Simulation summary

| crystal | symmetry | theory | remark | energy of mixing from InAs and InSb in the Fm-3m structure [meV/atom] |
|---|---|---|---|---|
| In₄Sb₃As | No. 221 | SCAN+rVV10 | doubtful: the cell and its end members may not have kept one structure | 30.78 |